Simulation summary

We ran PBEsol on the (010) surface of CdSnGe2O6 [C2/c] (10.0 Å film) and found that its ⟨dNN⟩ is 1.840 Å, its slab thickness between the outermost nuclei is 9.494 Å and its smallest interatomic separation is 1.721 Å.
When the (11-20) surface of Rh2Au3Zn4 [P-3m1] (8.6 Å film) is calculated with r2SCAN, the ⟨dNN⟩ is 2.576 Å, the slab thickness between the outermost nuclei is 6.728 Å and the smallest interatomic separation is 2.520 Å.
We ran r2SCAN on a (100) slab of Ca2Zn3 [P4/mbm, tetragonal] (film thickness 14.1 Å) and found that its ⟨dNN⟩ is 2.777 Å, its slab thickness between the outermost nuclei is 13.45 Å and its smallest interatomic separation is 2.545 Å.
When a (010) slab of K2TlBr3 [Immm, orthorhombic] (film thickness 13.1 Å) is calculated with HSE06, the ⟨dNN⟩ is 3.270 Å, the slab thickness between the outermost nuclei is 10.06 Å and the smallest interatomic separation is 3.196 Å.